* monoclinic HfO2 in P2_1/c, Nb at the Hf position paired with an interstitial F atom (Nb_Hf–F_i), charge +1, spin 1/2, about C1 symmetry, nucleus: O with 1 F at 2.09 Å, 3 Hf at 2.18 to 2.23 Å and 1 O at 2.23 Å, with the most spin: HSE06 hybrid DFT isotropic ¹⁷O hyperfine constant A_iso -64.8 MHz, anisotropic ¹⁷O hyperfine coupling constant b (A∥ = a + 2b) -116 MHz, ¹⁷O quadrupolar coupling constant C_Q -11.5 MHz, electric field gradient asymmetry parameter 0.19, N↑ − N↓ in the atom's Voronoi cell 0.720 electrons, atomic s spin population ρ_s (PAW sphere) 0.013 electrons